r²SCAN run on Ru4Cu3Al3 (C2/m), +3% biaxial strain in the (001) plane finished: theoretical bandgap energy = 0.0 eV